First-principles data

compound; space group; case; functional; remark; result
COOH adsorbed on Mo(110) already carrying 7.1 CO adsorbates per square nanometre; -; supercell area of 1.12 nm²; rev-vdW-DF2; -; "shortest bond from adsorbate O to surface Mo 2.17 Å; shortest bond from adsorbate C to surface Mo 2.16 Å; longest O-C bond length within the adsorbate 1.34 Å; O-H bond length within the adsorbate 0.99 Å"
Al(CH3)2Cl* → Al(CH3)Cl* + CH3* on F-precovered, Al-terminated Al3Ti(110) (15.0 F/nm²); -; supercell area of 1.4 nm²; harmonic transition-state theory on RPBE//rev-vdW-DF2; "the layer has a lower arrangement that the search missed; the barrier may be too high, as the path starts above the reactants' lowest state; the surface itself rearranges; the layer rearranges into a higher form than its reference, and a lower one may exist; may include a further rebuilding of the surface; may be too fast, as any rise to the separated fragments isn't counted"; log10 of the reaction probability per collision from the gas (300 °C, if the layer doesn't block it) -17.1
TiAlN2; I41/amd; S trapped at a vacancy of N; r2SCAN+rVV10 on rescaled r2SCAN geometries; "not checked against measurements; the small cell strains the interstitial, raising its energy"; "log10 of the vacancies per host atom needed to trap half of the S (100 °C) -87.7; log10 of the vacancies per host atom needed to trap half of the S (400 °C) -48.6; log10 of the vacancies per host atom needed to trap half of the S (800 °C) -30.4"
Al1 As1; F-43m; Si substituting for As at the Al core of a 90° Shockley partial, Burgers vector 1/6⟨112⟩, line along ⟨110⟩, glide plane (111), core structure: glide set, with the double-period reconstruction, one defect per 16.1 Å of line; r2SCAN meta-GGA; "this method missed its lab check in Si; includes the potential of a charged line, which depends on the cell"; "binding energy to the dislocation (positive if they attract, Fermi level at mid-gap, charge +1 at the core and -1 in the bulk) 0.67 eV; binding energy to the dislocation (positive if they attract, charge -1) 0.07 eV"
clean surface of amorphous HfO2; -; top Hf atom (originally bonded to 5 O) carrying 1 CF3COO (the surface has 1 H on its O atoms), 1.19 nm² supercell; r2SCAN+rVV10; one patch of a glass that a learned potential made; outward displacement of the Hf atom 0.14 Å
Sr/Hf co-substituted wurtzite GaN with cation-site fractions of 4.17% Sr and 4.17% Hf; -; stress-free, one Ga44Sr2Hf2N48 SQS, most favourable unconstrained ferroelectric reversal path identified in a cell of 48 f.u.; HSE06 on r2SCAN+rVV10 geometries; not checked against measurements; switching barrier 95.0 meV per formula unit
gaseous Ni(OH)(hfac); -; name: (hexafluoroacetylacetonato)(hydroxo)nickel; PBE0-D3(BJ)//ωB97X-D3(BJ); the singlet is spin-contaminated, so the true gap is probably about twice this; electronic energy of the singlet relative to the triplet 0.40 eV
LiNbO3-type LiTaO3; -; Cu interstitial (Cu_i); HSE06 hybrid DFT; "a lower state may be missing; the guest may have taken a host atom's site; this method missed its lab check on levels"; "zero phonon line (hole capture at charge +1) 2.99 eV; relaxation energy (hole capture at charge +1) 1.31 eV; mean phonon energy (hole capture at charge +1) 54 meV; lower bound on the Huang Rhys factor (hole capture at charge +1) 24.1; classical barrier to nonradiative capture (hole capture at charge +1) 0.55 eV; emission peak if radiative (hole capture at charge +1) 1.69 eV"